DFT results

pristine ruthenium (0001) substrate, surface Ru atom (bonded to 9 Ru, and to Cl of the adsorbate; level with the adsorbate-free surface's top heavy atom; one of 4 alike) beside intact adsorbed MoCl5, adsorbed at a surface density of 0.99 × 10¹⁴ per cm²; PBEsol ΔSCF on r2SCAN+rVV10 geometries (remark: its lab check passed, but had no case like this); binding energy of the Ru 3d5/2 photoemission line (zero at the Fermi level, calibrated using one measured line): 279.71 eV; XPS chemical shift of Ru 3d5/2 from the substrate component: -0.28 eV